With DFT-HSE06, we obtain for W<sub>i</sub> in cubic BAs in F-43m a distance between W and its nearest neighbor B in the +2 charge state of 2.09 Å, a distance between W and its nearest neighbor B in the +1 charge state of 2.09 Å and a distance between W and its nearest neighbor B in the 0 charge state of 2.07 Å.